Compound & Space group & System & Method & Remark & Result \\
\hline
Cu$_{3}$Zn & C2/m, monoclinic & Cu$_{\mathrm{Zn}}$[0], 32-atom simulation cell & SG4 & - & DOS within ~0.4 eV of E$_{F}$ 0.274 states/eV per atom \\
Pt$_{2}$AgTe$_{3}$ & P$\bar{3}$m1, trigonal & Pt$_{\mathrm{i}}$[0], 36-atom simulation cell & r2SCAN+SOC & doubtful: the average over energy may be far from the value at the Fermi level itself, and can even change the other way & DOS within ~0.4 eV of E$_{F}$ 0.284 states/eV per atom \\
YAuSi & - & (001) surface slab, thickness t ≈ 12 Å (ordered-cell indices) & DFT (PBEsol) & - & electron work function 3.16 eV \\
K2CaSnO4 & P2/m & S substituting for O (next to 1 Ca and 2 Sn), 1 in 16 & SevenNet-0 (machine-learned potential) & - & energy of substitution 2.40 eV \\
Sn$_{2}$Ge$_{2}$AsO$_{7}$ & Cm, monoclinic & long dopant–dopant distance & DFT (PBEsol) & doubtful: the moment doesn't fit the electron count, so bands are partly filled on this k-mesh & net μ$_{spin}$ per cell 1.898 μB; largest on-site spin moment 0.428 μB \\
CrMnAl & I4mm, tetragonal & vanadium substituting for Cr, site fraction 1/9 & DFT (PBEsol) & - & DOS within ~0.4 eV of E$_{F}$ 0.633 states/eV per atom \\
RaB$_{2}$PbO$_{6}$ & R$\bar{3}$, rhombohedral & - & SOGGA & doubtful & theoretical largest energy gap near the Fermi level 2.111 eV \\
SrMg$_{5}$Te$_{5}$Se & Cm, monoclinic & - & DFT (PBEsol) & - & electron effective mass m* 0.30 mₑ \\
Ca2AuGe2 & C2/m & - & r2SCAN meta-GGA & - & V/N 22.7 Å^3/atom \\
WMo$_{2}$S$_{5}$Te & - & V$_{\mathrm{S}}$[0] (site 5 of 5) in a sheet, 27-atom simulation cell & HSE06 hybrid DFT & doubtful & electron affinity 4.00 eV \\
La$_{2}$NiAl$_{4}$Ge$_{2}$ & I4/mmm, tetragonal & (100) facet, 8.5-Å-thick slab & HSE06 hybrid DFT & doubtful: it includes the strain energy of another functional's geometry & surface energy 1.10 J m-2 \\
RuPt$_{4}$Pd & P4/mmm, tetragonal & V$_{\mathrm{Pd}}$[0], pure-element reservoirs, 54-atom supercell & GAM & doubtful: it includes the strain energy of another functional's geometry & E$_{f}$ 1.22 eV \\